{"formula": "W", "case": "uniaxially strained by +1% along [111], zero transverse strain", "xc": "TM", "resistivity–mean free path product in the basal plane [10⁻¹⁶ Ω m²]": 9.009, "product of resistivity and electron mean free path along the c direction [10⁻¹⁶ Ω m²]": 9.191, "E(ε) − E(0) [meV/atom]": 2.185, "axial stress under uniaxial loading (tensile positive) [GPa]": 4.841}
{"formula": "D022 TaNi3", "case": "+2.4% (100) biaxial strain", "xc": "EAM (force field)", "E(ε) − E(0) [meV/atom]": 8.571, "mean in-plane stress σ_∥ (positive = tensile) [GPa]": 4.451}